DFT results

## bare (110) face of tungsten, reaction HfCp2Me2 → Hf(C5H5)2Me* + Me* (HfCp2Me2 = bis(cyclopentadienyl)dimethylhafnium) at a full inhibitor layer of trimethoxy(propyl)silane (bound by Si(nPr)(OMe)3 → SiC5H13O2* + CH2O* + ½ H2; 2.0 per nm²), 1.48 nm² supercell, gas pressure 10 Pa
transition-state theory on rev-vdW-DF2//r²SCAN+rVV10 results
remark: not checked against measurements; a product has no bond to the surface, and might desorb; an unconfirmed saddle; the inhibitors move aside, over an unknown barrier; with estimated vibrations
log10 of the reverse rate constant in s⁻¹ (250 °C): 2.1

## bare (0001) face of ruthenium, reaction Hf(NMe2)4 → C8H23HfN4* + H* (by C-H scission; Hf(NMe2)4 = tetrakis(dimethylamido)hafnium) at a full inhibitor layer of ethanethiol (bound by EtSH → C2H5S* + ½ H2; 6.3 per nm²), less one molecule per cell,, 1.57 nm² supercell, gas pressure 10 Pa
transition-state theory on rev-vdW-DF2//r²SCAN+rVV10 results
remark: not checked against measurements; a product has no bond to the surface, and might desorb; with estimated vibrations
log10 of the reverse rate constant in s⁻¹ (250 °C): 6.5

## pristine (100) surface of TiN, reaction MoOCl4 → MoOCl3* + Cl* at a full inhibitor layer of acetylacetone (enol) (bound by Hacac → C5H7O2* + ½ H2; 3.4 per nm²), 1.78 nm² supercell, gas pressure 10 Pa
transition-state theory on optB88-vdW//r²SCAN+rVV10 results
remark: not checked against measurements; a product has no bond to the surface, and might desorb; each molecule is taken to wait as the bound ion; its electronic state is in doubt; with estimated vibrations
log10 of the reverse rate constant in s⁻¹ (400 °C): 4.0

## amorphous HfO2 with 6.7 OH per nm², reaction O-H* + Ru(EtCp)2 → O-Ru(EtCp)* + EtCpH (Ru(EtCp)2 = bis(ethylcyclopentadienyl)ruthenium) at a full inhibitor layer of acetylacetone (enol) (bound by Hacac + OH* → C5H7O2* + H2O; 3.3 per nm²), 1.19 nm² cell, gas at 10 Pa
transition-state theory on HSE06-D3(BJ)//r²SCAN+rVV10 results
remark: not checked against measurements; a higher saddle may lie on the way; a surface atom is drawn up, over an unknown barrier; an unconfirmed saddle; one patch of a glass that a learned potential made; with estimated vibrations
log10 of the reverse rate constant in s⁻¹ (250 °C): 9.9
log10 of the reaction probability per collision (250 °C): -43.5

## a-Al2O3 (7.2 OH/nm²), reaction O-H* + Hf(NMe2)4 → O-Hf(NMe2)3* + HNMe2 (Hf(NMe2)4 = tetrakis(dimethylamido)hafnium) at a full inhibitor layer of acetic acid (bound by AcOH + OH* → C2H3O2* + H2O; 5.4 per nm²), 1.11 nm² supercell, gas pressure 10 Pa
transition-state theory on rev-vdW-DF2//r²SCAN+rVV10 results
remark: not checked against measurements; a surface atom is drawn up, over an unknown barrier; one patch of a glass that a learned potential made; the reference layer relaxed to a lower form; the slab has a lower form; with estimated vibrations
log10 of the reverse rate constant in s⁻¹ (250 °C): 8.1